Calculated properties

Calculations on a Zn atom (neighbours O at 1.87 and 1.88 Å; nearest metal Zn at 2.59 Å; 2.51 Å from the defect) at an O vacancy holding one H (charge 0; as H on metal; the missing O was bonded to 1 Ga and 3 Zn; nearest metals Ga at 2.0 Å, Zn at 2.0 Å, Zn at 2.5 Å, Zn at 2.5 Å and Zn at 2.8 Å) in amorphous ternary oxide containing gallium and zinc in a mole ratio of 1 to 2 with LAK on r2SCAN geometries (remark: not checked against measurements; a learned potential made the glass; the isotropic part lacks core polarization; this form is never the stable one in HSE06) yield a Fermi contact term a_iso for ⁶⁷Zn of 307 MHz, a ⁶⁷Zn hyperfine principal value (smallest in magnitude) of 294 MHz, an intermediate-magnitude ⁶⁷Zn A-tensor principal component of 300 MHz and a largest-magnitude principal value of the ⁶⁷Zn hyperfine tensor of 327 MHz.

Calculations on a dangling bond of Ge3≡Ge• type near the Ge(001)/GeO2 interface (1.5 Å into the Ge from interface 2, total charge 0, reaction: Ge-H + H2O → Ge-OH + H2) with RPBE (remark: one path at one site in one model; the products have a lower arrangement; not checked against measurements) yield a reverse activation energy of 1.25 eV and an energy of the final state relative to the initial state of 0.43 eV.

With RPBE//r2SCAN+rVV10, we obtain for the reaction N-H* + SiMe3(NMe2) → N-SiMe3* + HNMe2 (first ligand exchange) on θ-TaN(0001), with a full layer of NH in the places of the next N (0.89 nm² cell) (remark: not checked against measurements; its electronic state is in doubt) an E_ads of the unreacted molecule (negative = bound) of 0.45 eV, an energy of reaction between isolated reactants and isolated products of 0.63 eV, a reaction energy ΔE, separated reactants → adsorbed products (before desorption) of 0.93 eV and a ΔE_des of the gaseous product of -0.29 eV.

Calculations on the second intermediate in the aqueous cleavage of the Si-N bond of Si(NH2)3-NH2 (a cluster model of silicon nitride) by F⁻ (6 further explicit waters, etchant at 1 mol/L, associative path; at this point: adduct) with B3LYP-D4/C-PCM yield a Si-N bond distance (bond to the leaving group) of 1.998 Å, an internuclear separation R(Si–F) of the new bond of 1.728 Å and a ∠(new ligand–central atom–leaving group) of 179 deg.

With r2SCAN with HSE06 band edges, we obtain for an Er atom occupying a Ti lattice site (Er_Ti) in anatase titanium dioxide (growth conditions chosen to minimise the dopant's formation energy, chemical potentials of -8.29 eV (Er) and -7.8 eV (Ti) referenced to the elements) (remark: the guest's 4f shell is frozen; not checked against measurements) a formation energy at the VBM for charge state +3 of 1.44 eV and a formation energy at the VBM for charge state +1 of 2.15 eV.

With rev-vdW-DF2//r2SCAN+rVV10, we obtain for the reaction H2(g) + Cl* → H* + HCl(g) (exchange with a surface group; the molecule's H atom bonds to the surface group's Cl atom, and the rest of the molecule stays on the surface) at a surface In atom on H/InN(0001), with the reaction site excluded from the H coverage (0.75 ML H coverage, H on an adjacent In, 1.30 nm² surface cell) (remark: not checked against measurements; no saddle was found) an activation energy from the adsorbed state of 1.45 eV.

With ωB97M-V/SMD//B3LYP-D4, we obtain for the first transition state in the aqueous cleavage of the Si-O bond of Si(OH)3-OSiH3 (a cluster model of SiO2) by acid hydrolysis with H3O⁺ (6 further explicit waters, etchant at 1 mol/L, associative path; at this point: Si-O forms) a Si-O WBO (bond to leaving group) of 0.67, an intrinsic atomic orbital partial charge on the central silicon atom of 1.91 e, a leaving-oxygen IAO charge of -1.03 e and a Wiberg index of the developing Si···O bond of 0.20.

Calculations on F on O's site next to N on O's site in rutile GeO2 in P42/mnm (charge 0, C2v symmetry, local vibrational mode: the highest of 2) with RPBE at r2SCAN's lattice (remark: its lab check passed, but had no case like this; may lie within the host's longitudinal optical band) yield a harmonic wavenumber ν̃ of 914 cm^-1.

Calculations on a Zn atom (bonded to 4 O and 1 H; to 4 O without the defect; 2.19 Å from the defect) at interstitial H (charge -1; as H on metal; nearest metals In at 1.7 Å, Zn at 2.2 Å, Ga at 3.0 Å, In at 3.1 Å and In at 3.5 Å) in amorphous In-Ga-Zn-O (In:Ga:Zn = 10:1:1) with HSE06 on r2SCAN geometries (remark: such values missed their lab check; a learned potential made the glass; usually not the lowest form at this charge; includes a lasting rearrangement of the glass) yield a ⁶⁷Zn C_Q of -17.4 MHz.

Calculations on monolayer MoTe2 with an adsorbed Re_2 cluster (lowest-energy flat-lying configuration) with r2SCAN+rVV10 yield a closest Re···Re contact within the cluster of 2.12 Å, a shortest distance to a surface Te atom of 2.65 Å, a total Bader charge of the cluster of 0.18 e, a ms of the cluster (Hirshfeld, net) of 0.1 μB and an E_adh, frozen free-cluster reference (positive = bound) of 1.97 eV.

With r2SCAN on HSE06 geometries, we obtain for a N–vacancy defect pair (N_O–V_O) in zircon-type ZrSiO4 (Q = +2, S = 1/2, point group ~Cs) a total spin population on the N atoms of 0.86 electrons, a total spin population on the O atoms of 0.16 electrons, a total spin population on the Si atoms of 0.01 electrons and a total spin population on the Zr atoms of -0.02 electrons.

Calculations on the band of the antisymmetric Si-C stretch of CH3 bonded to Si (mixed with the rock of CH3 bonded to Si; one mode per cell) at the reacting site after the step SiMe3Cl → SiMe3* + Cl* on adsorbate-free α-Al2O3(0001) (cell area 1.4 nm²) with r2SCAN+rVV10 (remark: not checked against measurements; other bonds also changed, which the equation doesn't show; the product may have lower forms) yield an IR intensity per cell with the field normal to the surface of 0.1 km/mol.

With DFT-HSE06, we obtain for Cl on C's site in C in Fd-3m (net spin 1 μB at charge +2 and 2 μB at charge +1) (remark: the spin is unsure) a double donor level (+/2+) above Ev of 1.21 eV and a double donor level (+/2+) below Ec of 4.08 eV.

With CCSD(T)//ωB97X-D3(BJ), we obtain for the gas-phase ion-pair formation e⁻ + SeMe(OSiMe3) → Se(OSiMe3)⁻ + CH3⁺ + e⁻ (remark: not checked against measurements) a reaction threshold energy from thermochemistry at 0 K of 10.29 eV.

With r2SCAN-D4/SMD//B3LYP-D4, we obtain for the HF2⁻-mediated cleavage of the Si–N bond in the Si-rich SiN_x cluster Si(SiH3)2(NH2)–NHSiH3 in aqueous solution (extra explicit waters: 3, etchant: 1 M, mechanism: associative) (remark: this method missed its lab check) a G(reactant complex) − G(separated reactants) at 25 °C of 19.9 kJ/mol, a Gibbs free energy of the first intermediate (adduct) relative to the separated reactants at 25 °C of -27.1 kJ/mol, a G(TS2) − ΣG(isolated reactants) for the Si–F bond-forming step at 25 °C of 27.4 kJ/mol, a Gibbs free energy of the second intermediate (adduct) relative to the separated reactants at 25 °C of -7.2 kJ/mol, a free energy of adduct intermediate IM3 with respect to the isolated reactants at 25 °C of 0.9 kJ/mol and a G(TS4) − G(separated reactants) for H transfer at 25 °C of 12.1 kJ/mol.

Calculations on an H atom (neighbours Ga at 1.61 Å (which has 3 O), In at 2.07 Å (4 O); nearest O at 2.63 and 2.65 Å) at interstitial H (charge -1; as H on metal; nearest metals Ga at 1.6 Å, In at 2.1 Å, In at 2.9 Å, Zn at 3.4 Å and Ga at 3.7 Å) in amorphous In-Ga-Zn-O (In:Ga:Zn = 2:1:3) with LAK on r2SCAN geometries (remark: such values missed their lab check, which had only other elements; a learned potential made the glass; usually not the lowest form at this charge; includes a lasting rearrangement of the glass) yield an electric quadrupole coupling constant C_Q of the ²H nucleus of 0.073 MHz and an asymmetry parameter η of the electric field gradient tensor of 0.23.

Calculations on the aqueous [GaBr2(H2O)4]⁺ ion (octahedral coordination, spin singlet) with ωB97M-V/SMD//B3LYP-D4 with no outer waters yield an IAO partial charge of Ga of 0.95 e, an average net charge per Br ligand from IAO population analysis of -0.42 e, an average net charge per water ligand from IAO population analysis of 0.22 e and a most positive IAO partial charge among the hydrogen atoms of 0.448 e.

With LAK on r2SCAN geometries, we obtain for a Ga atom (bonded to 5 O; 3.88 Å from the defect) at an O vacancy (charge +2; the missing O was bonded to 3 Ga; nearest metals Ga at 1.8 Å, Ga at 2.0 Å, Ga at 2.4 Å, Ga at 3.2 Å and Ga at 3.2 Å) in amorphous ternary oxide containing gallium and zinc in a mole ratio of 5 to 1 (remark: such values missed their lab check; a learned potential made the glass) a ⁷¹Ga quadrupole coupling constant (C_Q) of -10.8 MHz.

With transition-state theory with Eckart tunneling on ωB97M-V//ωB97X-D3(BJ), we obtain for the gas-phase formation of Rh(CH3O)3F3 and HF from Rh(CH3O)2F4 and CH3OH by protonolysis (remark: this method missed its lab check on rates) a log10 of the bimolecular rate constant in cm³/(molecule·s) at 100 °C (high-pressure limit) of -17.9, a log10 of the bimolecular rate constant in cm³/(molecule·s) at 200 °C (high-pressure limit) of -17.0, a log10 of the bimolecular rate constant in cm³/(molecule·s) at 300 °C (high-pressure limit) of -16.4 and a log10 of the bimolecular rate constant in cm³/(molecule·s) at 400 °C (high-pressure limit) of -16.0.

Calculations on a surface O atom (bonded to H and Hf, and to Mg of the adsorbate; level with the adsorbate-free surface's top heavy atom) beside the adsorbed product of the step O-H* + MgCp2 → O-Mg(C5H5)* + CpH on hydroxylated m-HfO2(-111) surface with terminal OH, bridging OH and H2O coverages of 2.3, 2.3 and 2.3 nm⁻² (areal coverage of 0.76 per square nanometer) with r2SCAN on r2SCAN+rVV10 geometries (remark: the product may have lower forms) yield a net Bader charge of the oxygen atom in the ground state of -1.39 e and a Bader charge on O in the core-hole state, including the charge of the hole of -0.88 e.

With RPBE on r2SCAN geometries, we obtain for Y diffusing by the vacancy mechanism in cubic nickel monoaluminide (NiAl) in Pm-3m (starting from an Y_Ni–V_Ni pair, whose minimum-energy arrangement puts Y on the Al sublattice) (remark: not checked against measurements; an upper bound; activation energies built on it missed their lab check) an activation energy for migration in three dimensions of 2.43 eV and a highest saddle-point energy for solute jumps, relative to the most stable solute–vacancy pair of 0.63 eV.

With PBEsol ΔSCF on r2SCAN+rVV10 geometries, we obtain for an O atom (in CH3O; bonded to C, and to 3 W of the surface) of the adsorbed product of the step MeOH → OMe* + H* (MeOH dissociates at a bond to H) on O-covered W(110) (0.50 ML, threefold sites, 2×1) (areal coverage of 0.88 per square nanometer) (remark: its lab check passed, but had no case like this; the product may have lower forms) an EB(O 1s) (EF = 0, calibrated to one experimental line) of 532.50 eV.

With dielectric-dependent r2SCAN hybrid on r2SCAN geometries, we obtain for interstitial Li at the Lomer edge dislocation in Si in Fd-3m (Burgers vector 1/2⟨110⟩, line along ⟨110⟩, glide plane (001), core structure: 5/7 ring, one defect per 15.4 Å of line) (remark: the same calculation in r2SCAN missed its lab check; the crystal between the cell's cores is strongly sheared) a binding energy to the dislocation in charge state +1 (positive = attractive) of 0.41 eV.

Calculations on an Al atom (in CH3AlCl; bonded to C and Cl, and to 2 O of the surface) of reacted AlMe2Cl (split into CH3AlCl (on Ga and O) and CH3 (on Ga)) on bare (010)-oriented β-Ga2O3 surface (areal coverage of 0.73 per square nanometer) with HSE06 ΔSCF on r2SCAN+rVV10 geometries (remark: its lab check passed, but had no case like this; the surface is metastable, as it has a lower form; its calibration, in a metal, may not carry over; other products may be lower) yield an Al 2p3/2 BE (vs. E_vac of the adsorbate-free surface, one-point calibration to experiment) of 80.01 eV.